orthorhombic Sc4AsSe3 (#65), uniaxial ε_[010] = +3%, ε⊥ = 0; r²SCAN; electronic density of states near the Fermi level (within about 0.2 eV) 0.502 states/eV per atom; strain energy 9.589 meV/atom; uniaxial tensile stress (negative in compression) 4.814 GPa
hexagonal MoP (#187), under +2.4% shear between [11-20] and [0001]; r2SCAN+D3(BJ)-ATM; electronic density of states near the Fermi level (within about 0.2 eV) 0.368 states/eV per atom; ⟨vF⟩ 6.448 10⁵ m/s; strain energy 4.677 meV/atom; σ_shear 4.356 GPa
Cr2PdTe6 (P-31m), at 2 GPa; HSE; electronic density of states near the Fermi level (within about 0.2 eV) 0.279 states/eV per atom; spin polarisation near the Fermi level 13.12 %; largest local spin magnetic moment μ_spin 3.095 Bohr magnetons
BaCuZn2 (Cmcm); AM05; electronic density of states near the Fermi level (within about 0.2 eV) 0.499 states/eV per atom
tetragonal Ta3B2 (#127), -1.5% equibiaxial strain in (110); GGA-PBEsol; electronic density of states near the Fermi level (within about 0.2 eV) 0.266 states/eV per atom; strain energy 9.977 meV/atom; average of the two in-plane principal stresses (tension taken as positive) -8.787 GPa
cubic Ga6K (#221); DFT-LDA; electronic density of states near the Fermi level (within about 0.2 eV) 0.389 states/eV per atom
tetragonal SnIn7Ba2 (#115); v2-sregTM; electronic density of states near the Fermi level (within about 0.2 eV) 0.295 states/eV per atom
monoclinic AsSb5 (#8), -2.4% equibiaxial strain in (001); r2SCAN+D3(BJ); electronic density of states near the Fermi level (within about 0.2 eV) 0.078 states/eV per atom; strain energy 5.656 meV/atom; average of the two in-plane principal stresses (tension taken as positive) -1.205 GPa
rhombohedral Ta3ZrC3Si (#160); GGA-PBEsol; electronic density of states near the Fermi level (within about 0.2 eV) 0.470 states/eV per atom
V6O (P-31m), on the lattice of Ti6O; DFT-LDA; electronic density of states near the Fermi level (within about 0.2 eV) 1.988 states/eV per atom
hexagonal VGe2 (#180); GGA-PBEsol; electronic density of states near the Fermi level (within about 0.2 eV) 0.629 states/eV per atom
InS (I4/mmm); WC; electronic density of states near the Fermi level (within about 0.2 eV) 0.062 states/eV per atom
tetragonal InAu3Ni (#107), P = 20 GPa; vdW-DF3-opt1; electronic density of states near the Fermi level (within about 0.2 eV) 0.447 states/eV per atom
trigonal AlCo2Si2 (#164); r²SCAN; electronic density of states near the Fermi level (within about 0.2 eV) 0.284 states/eV per atom
Pd6Cu2B (Fm-3m); HSE; electronic density of states near the Fermi level (within about 0.2 eV) 0.267 states/eV per atom
TaSn2Se6 (C2/m); DFT-LDA; electronic density of states near the Fermi level (within about 0.2 eV) 0.230 states/eV per atom